DFT results

With rev-vdW-DF2, we obtain for cyclo[C(CH(CH₃)₂)CH₂CH₂CH(CH₃)CHCH] adsorbate on the (10-11) surface of ruthenium a d_min(C–Ru), adsorbate C to surface Ru of 2.15 Å, a d_min(H–Ru), adsorbate H to surface Ru of 1.88 Å, a longest carbon-carbon bond length in the adsorbate of 1.54 Å and a longest C–H bond in the adsorbed species of 1.20 Å.